1. Ga<sub>2</sub>NbMg in P4/mmm, constrained to the MgZrGa<sub>2</sub> lattice: DFT-LDA D(E) averaged from about 0.2 eV below to about 0.2 eV above E<sub>F</sub> 0.568 states/eV per atom, mean carrier speed at the Fermi energy 5.181 10⁵ m/s
2. OsMn<sub>2</sub>Si in Pmmm, constrained to the Mn<sub>2</sub>FeSi lattice: optB86b-vdW D(E) averaged from about 0.2 eV below to about 0.2 eV above E<sub>F</sub> 0.785 states/eV per atom, mean carrier speed at the Fermi energy 2.337 10⁵ m/s, spin polarization near E<sub>F</sub> 54.34 %, largest on-site spin moment 2.202 Bohr magnetons
3. RhAuTe<sub>2</sub> in R-3m: optB88-vdW D(E) averaged from about 0.2 eV below to about 0.2 eV above E<sub>F</sub> 0.253 states/eV per atom, mean carrier speed at the Fermi energy 3.767 10⁵ m/s
4. W6PtAl in Pm-3: optPBE-vdW D(E) averaged from about 0.2 eV below to about 0.2 eV above E<sub>F</sub> 0.450 states/eV per atom
5. HfNbSn in I4mm: DFT-LDA D(E) averaged from about 0.2 eV below to about 0.2 eV above E<sub>F</sub> 0.862 states/eV per atom, mean carrier speed at the Fermi energy 2.656 10⁵ m/s
6. AlB2-type ScB2 in P6/mmm: DFT-LDA D(E) averaged from about 0.2 eV below to about 0.2 eV above E<sub>F</sub> 0.311 states/eV per atom, mean carrier speed at the Fermi energy 5.981 10⁵ m/s
7. AlRuMo<sub>2</sub> in P4mm, constrained to the Mo<sub>2</sub>RuCu lattice: HSE06 hybrid DFT D(E) averaged from about 0.2 eV below to about 0.2 eV above E<sub>F</sub> 0.517 states/eV per atom, mean carrier speed at the Fermi energy 4.237 10⁵ m/s
8. InPd<sub>2</sub>Sr in P6<sub>3</sub>/mmc, uniaxial [11-20] strain of +1%: DFT-LDA D(E) averaged from about 0.2 eV below to about 0.2 eV above E<sub>F</sub> 0.448 states/eV per atom, strain-induced change in total energy 0.487 meV/atom, uniaxial stress σ (positive in tension) 0.850 GPa
9. Sn3Si6C in Imm2: rSCAN D(E) averaged from about 0.2 eV below to about 0.2 eV above E<sub>F</sub> 0.120 states/eV per atom
10. Sn<sub>3</sub>NiBa in I4mm, biaxially strained by -1% in the (001) plane: SG4 D(E) averaged from about 0.2 eV below to about 0.2 eV above E<sub>F</sub> 0.343 states/eV per atom, strain-induced change in total energy 2.065 meV/atom, mean in-plane normal stress in the tension-positive convention -1.321 GPa
11. Y5SbP4 in Immm: DFT-LDA D(E) averaged from about 0.2 eV below to about 0.2 eV above E<sub>F</sub> 0.137 states/eV per atom
12. Al<sub>3</sub>Fe<sub>4</sub>Ge in P4/mmm: r2SCAN meta-GGA D(E) averaged from about 0.2 eV below to about 0.2 eV above E<sub>F</sub> 0.847 states/eV per atom, spin polarization near E<sub>F</sub> -63.78 %, largest on-site spin moment 1.006 Bohr magnetons